Computed values

compound, space group, case, theory, remark, result
InGaZnO₄ quenched into the amorphous state at 270 K ps⁻¹, -, "O atom (bonded to 1 In, 1 Ga and 2 Zn; 3.82 Å from the defect) at an O vacancy (charge 0; the missing O was bonded to 2 In and 1 Zn; nearest metals Zn at 1.7 Å, In at 1.9 Å, In at 2.4 Å, Zn at 2.9 Å and Zn at 3.1 Å)", LAK on r2SCAN geometries, such values missed their lab check; a learned potential made the glass, oxygen-17 quadrupolar coupling C_Q 3.12 MHz
"SiMe3Cl adsorbed on hydroxylated β-Ga2O3(010), with 5.8 terminal OH and 5.8 bridging OH per nm²", -, molecularly adsorbed at 0.73 per nm², r2SCAN+rVV10, "at best metastable, as a reacted form is lower in r2SCAN+rVV10", "Bader charge on the adsorbate (net, positive for electron loss) 0.02 e; ΔE_vac on adsorption -0.42 eV"
gas-phase dissociative ionization e⁻ + IrMeCl2 → IrMeCl + Cl⁺ + 2 e⁻, -, -, CCSD(T)//ωB97X-D3(BJ), not checked against measurements; a ground state's spin is unsure, thermodynamic threshold (T = 0 K) 16.53 eV
β-Si₃N₄(0001) surface terminated with 6.0 NH₂ and 6.0 NH per nm², -, "band of the rock of CH3 bonded to O (2 modes per cell) at the reacting site after the step N-H* + Hf(MeCp)2Me(OMe) → N-Hf(MeCp)2(OMe)* + CH4, computational cell 1.5 nm² in area", DFT (PBEsol), not checked against measurements; the product may have lower forms, IIR per cell (E ⊥ surface) 0.3 km/mol
amorphous In-Ga-Zn oxide (In:Ga:Zn = 1:1:2), -, "In atom (neighbours O at 2.09, 2.12, 2.14, 2.16 and 2.37 Å; nearest metal Ga at 3.08 Å; 4.77 Å from the defect) at an O vacancy holding one H (charge 0; as H on metal; the missing O was bonded to 1 In and 2 Zn; nearest metals In at 1.6 Å, Zn at 2.2 Å, Zn at 2.4 Å, Zn at 3.1 Å and Ga at 3.4 Å)", HSE06 on r2SCAN geometries, a learned potential made the glass; it may ionize in a larger cell; this form is never the stable one in HSE06, s-orbital spin population in the atom's PAW sphere 0.009 electrons; p-orbital spin population in the atom's PAW sphere 0.004 electrons; l = 2 spin population in the atom's PAW augmentation sphere 0.001 electrons
LiRuIn2, Fm-3m, r2SCAN structure, HSE06 hybrid DFT, -, Sharvin conductance per unit area through the (001) plane 0.783 ×10¹⁵ S/m²; Sharvin conductance per unit area through the (110) plane 0.768 ×10¹⁵ S/m²; Sharvin conductance per unit area through the (111) plane 0.755 ×10¹⁵ S/m²
wurtzite-type GaN with yttrium substituted on 16.7% of the cation sites, -, "(0001) film, +1% biaxial strain, one Ga₄₀Y₈N₄₈ SQS", HSE06 on r2SCAN+rVV10 geometries, this method missed its lab check, calculated bandgap (counting any defect levels) 3.01 eV
first transition state in the aqueous cleavage of the Si-N bond of Si(NH2)3-NH2 (a cluster model of silicon nitride) by water, -, "3 further explicit waters, in pure water, associative path; at this point: Si-O forms", ωB97M-V/SMD//B3LYP-D4, -, Wiberg bond index of the Si–N bond to the leaving group 0.80; IAO partial charge of the central Si 1.74 e; IAO atomic charge on the departing N atom -1.06 e; WBI of the forming Si–O bond 0.15